Simulation summary

[rev-vdW-DF2] W3MoSe8 (space group P-6m2), +1.5% uniaxial strain along [1-100]: mean transverse strain = -0.291 %
[DFT-PBEsol] nickel (space group Fm-3m, no. 225): density of states within about 0.2 eV of the Fermi level = 1.665 states/eV per atom, mean Fermi velocity = 2.836 10⁵ m/s, spin polarisation near the Fermi level = -79.34 %, shear modulus (Hill average) = 106.2 GPa, Young's modulus (Hill average) = 275.7 GPa, elastic constant C11 = 314.9 GPa; vs expt.: shear modulus 76 GPa (electroformed), Young's modulus 199.5 GPa (fcc), C11 247 GPa (fcc)
[DFT-PBEsol] AuInMn3O8 (space group Cm, no. 8): largest spin moment on one atom = 2.807 μB
[PW91] ordered InAs0.2Sb0.8 (space group R3m, no. 160): volume = 35.5 Å³/atom